Simulation summary

When the Pt_i^{0} defect in platinum thallium silicide Pt5TlSi (P4/mmm) (+2.25% biaxial strain in the (001) plane of the ordered structure, 28-atom supercell, referenced to the pure elements) is calculated with DFT-PBE (remark: doubtful: it includes the strain energy of another functional's geometry), the formation energy E_f is 1.73 eV.
We ran DFT-PBEsol on the O_i^{0} defect in ordered Sn0.5Si0.5O2 (C2221) (24 atoms per supercell, pure elements as reference) and found that its formation energy E_f is 1.49 eV.
When the V_Rb^{0} defect in potassium rubidium tin oxide KRbSn2O3 (R-3m) (28 atoms per supercell, pure elements as reference) is calculated with PET-MAD-S 1.6 (machine-learned potential), the formation energy E_f is 2.49 eV.
We ran MACE-MPA-0+D3(BJ) (machine-learned potential) on the V_In^{0} defect in zinc blende indium monoantimonide (antimony-rich, 32 atoms/cell) and found that its formation energy E_f is 1.01 eV.
When the V_As^{0} defect (next to 3 Al and 1 Ga) in CuPt-ordered Ga0.5Al0.5As (R3m) (64 atoms per supercell, pure elements as reference) is calculated with DFT-r2SCAN (remark: doubtful: it includes the strain energy of another functional's geometry), the formation energy E_f is 4.60 eV.
When a neutral Si vacancy (next to 3 Mo, 5 Si and 2 W) in W2MoSi6 (Fmmm) (27-atom cell, from the pure elements) is calculated with DFT-PBE, the formation energy E_f is 2.67 eV.
When a neutral W-on-Se antisite in WMoS3Se (R3m) (24-atom cell, from the pure elements) is calculated with DFT-PBEsol (remark: doubtful: it includes the strain energy of another functional's geometry), the formation energy E_f is 5.85 eV.
We ran optB88-vdW on a neutral S-on-Cl antisite in NbS2Cl2 (C2/m) (30-atom cell, from the pure elements) (remark: doubtful: it includes the strain energy of another functional's geometry) and found that its formation energy E_f is 1.63 eV.
We ran DFT-PBE on the V_W^{0} defect in tetragonal tungsten silicide (in-plane strain: -2.4% biaxial, plane: (001), cell size: 27 atoms, μ_W at the W-rich limit) and found that its formation energy E_f is 2.85 eV.
We ran DFT-PBEsol on the H_i^{0} defect in Sn4GeSi7 (Pm) (24 atoms per supercell, pure elements as reference) and found that its formation energy E_f is 1.03 eV.
We ran PET-OMAD-S (machine-learned potential) on the H_i^{0} defect in ordered PbTe0.25Se0.75 (Pm-3m) (32 atoms per supercell, pure elements as reference) and found that its formation energy E_f is 0.87 eV.
We ran DFT-r2SCAN on the V_S^{0} defect in ordered WS0.5Se1.5 (P3m1) (24 atoms per supercell, pure elements as reference) (remark: doubtful: it includes the strain energy of another functional's geometry) and found that its formation energy E_f is 3.50 eV.